Computed values

AgGaSeTe (P3m1) | LDA (remark: doubtful: it includes the strain energy of another functional's geometry) | formation energy per atom 0.03 eV/atom
TaMoS4, sheet | PET-OMat-S (machine-learned potential) | formation energy per atom -0.97 eV/atom
BaCdC2O6 (R-3m) | WC (remark: doubtful: it includes the strain energy of another functional's geometry) | formation energy per atom -1.81 eV/atom
TaNb2C3 (P2/m) | PET-OMat-S (machine-learned potential) | formation energy per atom -0.56 eV/atom
CoCdB2 (Amm2) | MACE-MPA-0 (machine-learned potential) | formation energy per atom 0.28 eV/atom
PdNi (Pm-3m) | PBE | formation energy per atom 0.07 eV/atom
RbGeI3 (Pm-3m) | PET-MAD-S 1.6 (machine-learned potential) | formation energy per atom -1.01 eV/atom
SnHfN2 (Ima2) | PBE (remark: doubtful: it includes the strain energy of another functional's geometry) | formation energy per atom -0.73 eV/atom
Re3NbS5Se3 (P3m1) | rev-vdW-DF2 | formation energy per atom -0.48 eV/atom
MoFeNi2P2 (Amm2) | PBEsol | formation energy per atom -0.60 eV/atom
TaSbO5 (P2/m) | PBE (remark: doubtful: it includes the strain energy of another functional's geometry) | formation energy per atom -1.98 eV/atom
Bi2Te3-type In2Te3 | PET-OMat-S (machine-learned potential) (remark: doubtful: it includes the strain energy of another functional's geometry) | formation energy per atom -0.23 eV/atom; vs measured: In2Te3 (F-43m): formation enthalpy -47 kcal/mol (298 K)
ScTaO4 (P2_1/c) | MS2 (remark: doubtful: it includes the strain energy of another functional's geometry) | formation energy per atom -3.32 eV/atom
HfSiO4 (Cmmm) | PBEsol | formation energy per atom -2.95 eV/atom; vs measured: HfSiO4 (hafnon (zircon structure), I41/amd): formation enthalpy -2050.6 kJ/mol (298 K, drop solution calorimetry)
BaSrHfTiO6 (F-43m) | PBEsol | formation energy per atom -3.38 eV/atom
Mg2Al2O5 (P-1) | PBE | formation energy per atom -2.80 eV/atom